Calculated properties

compound & space group & theory & shear modulus μ [GPa] & Young's modulus [GPa] \\
\hline
V$_5$CN$_4$ & P$\bar{6}$m2 & DFT (PBEsol) & 245 & 596 \\
TiCuGdLaO$_6$ & P$\bar{1}$ & r²SCAN+U & 62 & 165 \\
HgS & C2/c & r²SCAN+rVV10 & 14 & 36 \\
Ni$_2$Sm$_3$B$_2$N$_3$ & I4/mmm & r2SCAN meta-GGA & 105 & 264 \\
PaGeSb & P4/nmm & DFT (PBEsol) & 32 & 87 \\
Cu3PSe3S & Cm & r2SCAN meta-GGA & 32 & 83 \\
Re$_3$CN & P$\bar{3}$m1 & r2SCAN meta-GGA & 229 & 578 \\
Ti$_4$La$_2$O$_{11}$ & R$\bar{3}$c & r2SCAN meta-GGA & 69 & 183 \\